According to PBEsol, Mg4Sc6HfZr (space group I4/mmm) has a volume of 22.8 Å³ per atom.

According to PET-OMAD-S (machine-learned potential), Ga2STe2 (space group Imm2, No. 44) has a volume of 27.7 Å³ per atom.

According to EAM (force field), Ti3NiAgAl (space group I4/mmm) has a volume of 16.6 Å³ per atom.

According to rVV10, ScHf3Te8 (space group C2/m, No. 12) has a volume of 32.2 Å³ per atom.

According to r2SCAN, In2AgAuAs4 (space group P-1, No. 2) has a volume of 22.6 Å³ per atom.

At the r²SCAN+D3(BJ) level, ordered NbSe0.25S1.75 (space group P3m1, No. 156) shows a volume of 19.7 Å³ per atom.

According to r²SCAN+D4, AsP (space group P21/m, No. 11) has a volume of 23.6 Å³ per atom.

According to PBEsol, Nb5CrRuPd (space group Pmm2, No. 25) has a volume of 16.0 Å³ per atom.